Simulation summary

monoclinic HfO2 in P21/c, S migration by the vacancy mechanism, path: the lowest for long-range travel within one plane, on O's site, paired with a vacancy of O, charge 0 by DFT-r2SCAN (remark: a rival form or path lies close; not checked against measurements) -> minimum eigenvalue of ΔPij = Pij(saddle) − ⟨Pij(ground state)⟩, averaged over orientations, P being the elastic dipole tensor (positive for expansion) 1.7 eV, middle eigenvalue of ΔP = P_saddle − ⟨P_ground state⟩, with ⟨ ⟩ the average over orientations (positive for lattice expansion) 2.8 eV, largest principal value of the saddle-point elastic dipole tensor relative to the orientationally averaged ground-state dipole tensor (positive for lattice expansion) 11.1 eV
4H-SiC in P63mc, interstitial Zn (Zn_{i}) diffusion, path: the lowest for long-range travel within one plane, charge 0 by DFT-PBEsol (remark: a rival form or path lies close; not checked against measurements) -> minimum eigenvalue of ΔPij = Pij(saddle) − ⟨Pij(ground state)⟩, averaged over orientations, P being the elastic dipole tensor (positive for expansion) -8.4 eV, middle eigenvalue of ΔP = P_saddle − ⟨P_ground state⟩, with ⟨ ⟩ the average over orientations (positive for lattice expansion) -2.1 eV, largest principal value of the saddle-point elastic dipole tensor relative to the orientationally averaged ground-state dipole tensor (positive for lattice expansion) 4.4 eV